Simulation summary

When TiSnSe4 (P-3m1) (+1% (0001) biaxial strain) is calculated with PBE+D3(BJ), the theoretical E_g is 0.00 eV.